Computed values

H loss from cyclo[C(CHCH2)CHCHCHCHCH]* to the surface, giving cyclo[C(CHCH)CHCHCHCHCH]* + H*, on Ru(10-11) by rev-vdW-DF2 => C-H distance in the transition state (breaking bond) 1.63 Å, magnitude of the transition state's imaginary frequency (rigid slab) 821 cm-1, net Bader charge on the adsorbate in the transition state -0.79 e, zero-point correction to the forward barrier -0.13 eV
CH3N(CH3)CHCH2(ads) → CH3N(CH3)CCH2(ads) + H(ads) on NiAl(110) with mixed Al/Ni termination by rev-vdW-DF2 => C-H distance in the transition state (breaking bond) 1.61 Å, magnitude of the transition state's imaginary frequency (rigid slab) 873 cm-1, net Bader charge on the adsorbate in the transition state -0.61 e, zero-point correction to the forward barrier -0.18 eV
the reaction CH2CHO* → CHCHO* + H* on Mo(321) by rev-vdW-DF2 => C-H distance in the transition state (breaking bond) 1.60 Å, magnitude of the transition state's imaginary frequency (rigid slab) 1062 cm-1, net Bader charge on the adsorbate in the transition state -1.27 e, zero-point correction to the forward barrier -0.14 eV
conversion of adsorbed CHCHC and adsorbed oxygen into adsorbed CCHC and adsorbed OH on Rh(111) by rev-vdW-DF2 => C-H distance in the transition state (breaking bond) 1.43 Å, H-O distance in the transition state (forming bond) 1.21 Å, magnitude of the transition state's imaginary frequency (rigid slab) 1493 cm-1, net Bader charge on the adsorbate in the transition state -1.05 e, zero-point correction to the forward barrier -0.15 eV